DFT results

* wurtzite ZnO in P63mc, Cd on Zn's site, neutral, 1e20 defects/cm³: PBEsol (partly with r2SCAN force constants) + T-matrix and Boltzmann transport (remark: the same calculation in r2SCAN missed its lab check; the longest shear waves are probably too slow) mean defect-induced phonon scattering rate at 0.5 THz 0.027 ns⁻¹, mean defect-induced phonon scattering rate at 1 THz 0.54 ns⁻¹
* zinc-blende silicon carbide, point defect Bi(C): r2SCAN with HSE06 band edges (remark: a further charge may be stable; this method missed its lab check) most positive stable charge 2 e, minimum stable charge q_min 0.00 e
* MgO (magnesium oxide) in Fm-3m, no. 225, recoiling O atom, struck atom bonded to 6 Mg, 184 atoms per cell, 0 K, momentum transfer along [-0.38 0.53 1], 33° off the direction to a bonded atom, Mg lying 1.8 Å downrange at a lateral offset of 1.1 Å: r2SCAN molecular dynamics maximum kinetic energy of any atom other than the PKA at a recoil energy of 35.7 eV 9.5 eV
* gaseous CHCl=CHCl, name: (Z)-1,2-dichloroethylene: ωB97X-D3(BJ) net charge on each Cl atom from Hirshfeld population analysis -0.01 e, partial charge per CH group (Hirshfeld) 0.01 e
* single O atom inserted into amorphous MoN, in one cell, at the highest saddle of the easiest endless path, with nearby atoms Mo 1.99, Mo 2.11, Mo 2.12, Mo 2.17 Å away: r²SCAN (remark: a learned potential made the glass; no mode is imaginary here, as the unstable one also moves the host) vibration frequency of the softest of the three oxygen modes in a static host 345 cm^-1, ν_2 of O (fixed host, ν_1 ≤ ν_2 ≤ ν_3) 430 cm^-1, vibration frequency of the stiffest of the three oxygen modes in a static host 634 cm^-1
* alpha-quartz SiO2 in P3221, Al on Si's site next to C on Si's site, charge +1, spin 1, about C1 symmetry, nucleus: Si with 4 O at 1.60 to 1.66 Å, 1.66 Å from the atom with the most spin: HSE06 atomic spin population (Voronoi partitioning) -0.004 electrons, s-projected spin magnetization within the atom's PAW sphere -0.004 electrons, spin-up minus spin-down p occupation in the atom's PAW sphere -0.009 electrons, d-projected spin magnetization within the atom's PAW sphere 0.002 electrons
* gaseous SiFI, name: fluoroiodosilylene: ωB97M-V//ωB97X-D3(BJ) ΔE for cation relaxation from the neutral equilibrium structure -0.22 eV, energy change on structural relaxation of the anion after vertical electron attachment -0.25 eV
* amorphous InGaZnO4 (cooled at 3 K/ps), O atom (bonded to 1 Ga and 3 Zn at 1.88 to 2.09 Å), defect-free, quenched sample 8: LAK on r2SCAN geometries (remark: such values missed their lab check; a learned potential made the glass) oxygen-17 quadrupolar coupling C_Q 1.79 MHz
* bare rutile SnO2(110), reaction Sn* + 2 BCl3(g) → [2 B in Sn's place, with 2 Cl adsorbed]* + SnCl4(g) at a top Sn atom (originally bonded to 5 O), 1.29 nm² cell: RPBE//r2SCAN+rVV10 (remark: not checked against measurements; sensitive to the slab's thickness) conversion energy ΔE_conv -2.99 eV
* gas-phase DEA reaction BBrI2 + e⁻ → BBrI + I⁻: ωB97M-V//ωB97X-D3(BJ) (remark: not checked against measurements) thermochemical reaction threshold ΔE(0 K) 0.44 eV
* clean (110) face of Al0.5Ga0.5As, reaction AsH3(g) → AsH2* + H* (dissociative adsorption; AsH2 goes to the Ga atom and H to the As atom) at two bonded surface atoms (bare Ga and bare As), surface cell area 1.36 nm²: transition-state theory on rev-vdW-DF2//r2SCAN+rVV10 (remark: r2SCAN+rVV10 missed its lab check on barriers; one random arrangement of the alloy) log rate (base 10, s⁻¹ per free site) with the gas at 1 Torr as the initial state, at 400 °C -2.5, log rate (base 10, s⁻¹ per free site) with the gas at 1 Torr as the initial state, at 550 °C -1.5, log rate (base 10, s⁻¹ per free site) with the gas at 1 Torr as the initial state, at 700 °C -0.8, log10 of the rate coefficient in s⁻¹ for crossing the barrier out of the adsorbed state at 400 °C 4.3, log10 of the rate coefficient in s⁻¹ for crossing the barrier out of the adsorbed state at 550 °C 5.8, log10 of the rate coefficient in s⁻¹ for crossing the barrier out of the adsorbed state at 700 °C 6.9
* Cu in Fm-3m, in shear on (111) along [-1-12], other stresses relaxed: r²SCAN Cauchy shear stress τ under 1.4% shear deformation 0.55 GPa, Cauchy shear stress τ under 3.5% shear deformation 1.50 GPa, Cauchy shear stress τ under 7% shear deformation 3.30 GPa, Cauchy shear stress τ under 10.5% shear deformation 5.23 GPa
* (-111)-oriented monoclinic HfO2 after surface hydroxylation (2.3 × 10¹⁴ terminal and 2.3 × 10¹⁴ bridging OH groups/cm²), O atom (in C9H17HfN2O3; bonded to H and O, and to Hf of the surface; donating an H bond to O) of the adsorbed product of the step O-Hf(C5H5)(NMe2)2* + O3 → O-Hf(C5H5)(NMe2)(NMeCH2-OOOH)* (earlier: HfCp(NMe2)3 binds at O-H and loses NMe2 as HNMe2), at a coverage of 0.76/nm²: r2SCAN ΔSCF on r2SCAN+rVV10 geometries (remark: not checked against measurements; the product may have lower forms; less sure, as electrons probably drifted into a level that the hole pulls down) O 1s BE shift (reference: O attached to O in O3 vapor) -3.63 eV, final-state term of the O 1s CLS (ref. O bound to O in gas-phase O3) -2.38 eV
* bare Ru(0001) slab, surface Ru atom (bonded to 9 Ru, and to 2 C and Ru of the adsorbate; 0.1 Å above the adsorbate-free surface's top heavy atom) beside intact adsorbed (2,4-dimethylpentadienyl)(ethylcyclopentadienyl)ruthenium, at a coverage of 0.99/nm²: RPBE ΔSCF on r2SCAN+rVV10 geometries (remark: its lab check passed, but had no case like this; partly dissociated, with a bond stretched by over 18%) Ru 3d5/2 BE (vs. E_F, one-point calibration to experiment) 279.92 eV, Ru 3d5/2 relative binding energy (substrate line set to zero) -0.07 eV
* reaction IrCp(CO)2* → Ir(cyclo[CCHCHCHCH])(CO)2* + H* on Si-terminated IrSi(011) (axes b < a < c): rev-vdW-DF2 (remark: this method missed its lab check) forward activation barrier from the adsorbed reactant 0.93 eV, E_TS relative to the gas-phase reactant -1.30 eV
* Al(CH3)Cp adsorbed on Al/Co-terminated CoAl(110): optB88-vdW//rev-vdW-DF2 (remark: the same calculation in rev-vdW-DF2 missed its lab check) E_form (ref. Al(s), CH4(g), H2(g)) 3.67 eV